Computed values

Calculations on CaSb2 [P21/m] with r²SCAN+rVV10 yield a net magnetization of 0.00 μB per atom.

With r²SCAN+D4, we obtain for WSCl₄ [I4] a net magnetization of 0.00 μB per atom.

With r2SCAN meta-GGA, we obtain for Mg₂BiI [R3̄m] a m*_DOS,h of 2.05 m_e, a splitting between the top two valence bands at the VBM of 0.00 eV, a closest approach in energy of the top valence band to the next lower band around the VBM of 0.00 eV and a limited electron DOS mass of 1.40 m_e.

With r2SCAN meta-GGA, we obtain for NaBi₃O₄Br₂ [Amm2] a formation energy per atom of -1.43 eV/atom.

Calculations on RaBaSn₂O₆ [Fm3̄m] with r2SCAN meta-GGA yield a net magnetization of 0.00 μB per atom.

Calculations on RbK(IO3)2 [R3m] with r2SCAN meta-GGA yield a ρ of 4.30 g/cm3, an energy above the lowest-energy combination of other phases of 5 meV per atom and a cohesive energy of 3.11 eV/atom.

Calculations on Sr₃PbSe₄ [I4/mmm] with r²SCAN+rVV10 yield a splitting between the top two valence bands at the VBM of 0.88 eV, a minimum energy separation to the next conduction band for states near the CBM of 0.08 eV, a closest approach in energy of the top valence band to the next lower band around the VBM of 0.80 eV, a splitting between the spin-up and spin-down conduction band minima of 0.00 eV, a magnitude of the exchange splitting of the valence band edge of 0.00 eV and an averaged effective mass of the heavier carrier type (electron or hole) of 0.29 m_e.

With r²SCAN+rVV10, we obtain for Ca3SbI3 [Pm-3m] a hole effective mass in the heaviest direction of 0.48 m_e, a splitting between the top two valence bands at the VBM of 0.00 eV, a minimum energy separation to the next conduction band for states near the CBM of 0.00 eV, a closest approach in energy of the top valence band to the next lower band around the VBM of 0.00 eV, a maximum electron or hole effective mass over all directions of 0.48 m_e and a DOS effective mass (electron or hole, whichever is larger) of 1.09 m_e.

With r2SCAN meta-GGA, we obtain for Cu2BeZn [Fm-3m] a smallest principal plasma frequency ħω_p of 9.62 eV, a flat-surface solar absorptance of 12 %, a −ε1/ε2 at 800 nm of 11.73, a reflectivity R(λ = 800 nm) of 97 % and a light transmittance τv of a layer of thickness 10 nm under daylight illumination of 63 %.

Calculations on LuAsO₄ [I4₁/amd] with r2SCAN meta-GGA yield a formation energy per atom of -2.58 eV/atom.

With r2SCAN meta-GGA, we obtain for TcRu2RhB6 [P-6m2] a net magnetization of 0.00 μB per atom.

With r²SCAN+rVV10, from the Fermi surface, we obtain for Ba2Ga2Se [R-3m] a directionally averaged Drude plasma energy of 1.98 eV.

With DFT (PBE), we obtain for YCu₄Zn [P6̄m2] a current spin polarization (I_maj − I_min)/(I_maj + I_min) of 0.0 %.

In the lab, ZnGa2Te4 (I-4) shows a band gap of 1.35 eV (defect chalcopyrite, 298 K, structure uncertain). Calculations on defect chalcopyrite ZnGa₂Te₄ [I4̄] (temperature: 300, bands: hse06, carriers: electrons, doping: 19) with derived from HSE06 and from r²SCAN's bands fitted to HSE06's (with spin-orbit coupling) yield a computed energy gap including spin-orbit interaction of 1.52 eV.

With r²SCAN+rVV10, we obtain for Mg₂SnCl₆ [P3̄1m] a ρ of 2.81 g/cm3, an energy above the lowest-energy combination of other phases of 58 meV per atom and a cohesive energy of 3.50 eV/atom.

With DFT-LDA, we obtain for NaYGe₂N₄ [I4̄] a formation energy per atom of -0.82 eV/atom.

With r²SCAN+rVV10, from the optical spectrum, we obtain for Ba4Cd21Te5 [P321] (wavelength: 633, thickness: 10) a Drude plasma frequency of 3.11 eV.

Calculations on Ba₃Si₂O₄Te₃ [R3m] with r²SCAN with independent particles and G0W0's gap, at long wavelengths yield an independent-particle birefringence Δn in the long-wavelength limit of 0.081 and a static refractive index in the independent-particle approximation of 2.07.

With r²SCAN+rVV10, we obtain for Ba₂AsCl [P3m1] a net magnetization of 0.00 μB per atom.

Calculations on RbHgAs [Cmcm] with r2SCAN meta-GGA yield a computed band-gap energy of 0.81 eV.

Calculations on LiSmMnO4 [I4mm] with r2SCAN meta-GGA (remark: 4f moments left out) yield a maximum local moment m_max of 2.30 Bohr magnetons, a saturation magnetization of 0.00 T and an E(lowest non-FM order) − E(FM) of -6 meV per magnetic atom.

Calculations on MgAl₂Te₄ [Fd3̄m] with r²SCAN+rVV10 yield a static εr of 12.8.

With r2SCAN meta-GGA, we obtain for Na₃AsS₄ [P6₃mc] a net magnetization of 0.00 μB per atom.

With r²SCAN+rVV10, we obtain for ZrI [P4/nmm] a smallest principal plasma frequency ħω_p of 0.20 eV, a flat-surface solar absorptance of 62 %, a −ε1/ε2 at 1550 nm of 0.43, a reflectivity R(λ = 1550 nm) of 55 % and a reflectance difference between polarizations at 1550 nm of 53 points.

With r²SCAN+rVV10, we obtain for Zr₂Si₃Te [Cmcm] a ρ of 5.59 g/cm3, an energy above the lowest-energy combination of other phases of -3 meV per atom, a cohesive energy of 5.62 eV/atom and a N(EF) of 0.22 per eV per atom.

Calculations on Fe₃Pd [Fm3̄m] with DFT (PBE) yield a lowest Drude plasma frequency in any crystal direction of 5.31 eV, a largest principal plasma frequency of 5.31 eV, a square root of the Fermi-surface average of v_F² of 4.00 10⁵ m/s, a resistivity–mean free path product of 9.6 10⁻¹⁶ Ω m², a best-axis ρλ product of 9.6 10⁻¹⁶ Ω m² and a resistivity–mean free path product along the least favorable axis of 9.6 10⁻¹⁶ Ω m².

With r2SCAN meta-GGA, we obtain for Nb₂TcB₂ [P4/mbm] a computed band-gap energy of 0.00 eV.

With HSE06 hybrid DFT, we obtain for NaTa(BO₃)₂ [R3̄] a computed band-gap energy of 5.72 eV.

With r2SCAN meta-GGA, we obtain for BaAuPb₃ [I4mm] a formation energy per atom of -0.47 eV/atom.

With r²SCAN+rVV10 with independent particles and HSE06's gap, at long wavelengths, we obtain for Lu6PtCl10 [P-1] an independent-particle birefringence Δn in the long-wavelength limit of 0.123 and a static refractive index in the independent-particle approximation of 2.41.

With DFT (PBEsol), we obtain for AuNbS₂ [P6₃/mmc] a formation energy per atom of -0.89 eV/atom.

Calculations on ScZr₂Se₄ [Cmmm] with r²SCAN, from the optical spectrum yield a Drude plasma frequency of 4.78 eV.